DFT results

cubic In2Ge2O7
functional: rev-vdW-DF2
harmonic average of the effective mass of holes over crystal directions: 1.755 m₀

KYHf2O6 (Fm-3m, #225)
functional: PBE
V/N: 14.0 Å³ per atom

Li3In2Bi2 (C2/m)
functional: PBEsol+SOC
N(E) within ~0.2 eV of EF: 0.297 states/eV per atom

Ru3Pt (Pm-3m, #221)
functional: PBE
bulk modulus B0: 301 GPa

CrTe2, 2D form
functional: PBE
remark: not the ground state
N(E) within ~0.2 eV of EF: 0.547 states/eV per atom
spin polarization around the Fermi energy: 64.33 %
highest spin moment of any atom: 2.889 μ_B

MgZnSe2 (Cm)
functional: PBE
effective mass of electrons: 0.13 m₀

GeSi2O6 (C2, #5), biaxially strained by +1% in the (001) plane
functional: PBE
V/N: 13.9 Å³ per atom

MgO, ε_[111] = -3%, uniaxial
functional: PBE
theoretical lowest direct band-gap energy E_dir: 4.495 eV
lab value: unstrained MgO (Fm-3m): band gap 7.7 eV (direct, optical)

Fe3C (Pnma, #62), biaxially strained by -0.75% in the (100) plane
functional: PBEsol
a: 4.980 angstrom
unit-cell parameter b: 6.611 angstrom
c-axis lattice parameter: 4.359 angstrom
calculated density: 8.310 g/cm³
mean nearest-neighbour distance: 1.946 angstrom
shortest bond length from Fe to its first coordination sphere: 1.935 angstrom
lab value: Fe3C (oP16, Pnma): a = 5.09 Å (on the paper's own axes); unstrained Fe3C (cementite, Pnma): density 7.694 g/cm³

ordered AlAs0.5Sb0.5 (R3m, #160), biaxially strained by +1.6% in the (0001) plane
functional: PET-OMat-S+D3(BJ) (machine-learned potential)
strain energy: 5.149 meV per atom
half-trace of the in-plane stress tensor (compression negative): 1.991 GPa

PdPtTe2 (P-3m1)
functional: SevenNet-0 (machine-learned potential)
lowest zone-center optical phonon frequency (negative if imaginary): -30.64 cm-1

ordered AlP0.5As0.5 (Ima2, #46)
functional: PET-OMAD-S (machine-learned potential)
ΔHf: -0.49 eV atom⁻¹

HfSnS4 (P3m1), +1.5% shear strain between [1-100] and [11-20]
functional: r2SCAN+D3(BJ)
remark: doubtful
effective mass of electrons: 0.56 m₀

SnSi3C2Ge2 (Pmm2, #25)
functional: PBE+D3
N(E) within ~0.2 eV of EF: 0.228 states/eV per atom

Li2TeO3 (C2/c, #15), biaxially strained by -2.4% in the (001) plane
functional: PBE+D3(BJ)
effective mass of electrons: 1.35 m₀

CoTe (P63/mmc, #194)
functional: PET-OMat-S (machine-learned potential)
V/N: 17.5 Å³ per atom